PET-MAD, anharmonic (SCPH), static frequency at 300 K, on a structure that the potential relaxed and DFT didn't predicts that monoclinic Ag2Ga2TeSe3 in C2, monoclinic (temperature: 300) has a static frequency of the lowest optical mode at Γ at 300 K by SCPH in a learned potential of 23 cm⁻¹.
PET-MAD, anharmonic (SCPH), static frequency at 300 K, on a structure that the potential relaxed and DFT didn't gives monoclinic Ba5Si8O21 in C2/c, monoclinic (temperature: 300) a static frequency of the lowest optical mode at Γ at 300 K by SCPH in a learned potential of -30 cm⁻¹.
PET-OMAD, anharmonic (SCPH), static frequency at 300 K, on a structure that the potential relaxed and DFT didn't predicts that rhombohedral Li2AgAl2 in R-3m, rhombohedral (temperature: 300) has a static frequency of the lowest optical mode at Γ at 300 K by SCPH in a learned potential of 155 cm⁻¹.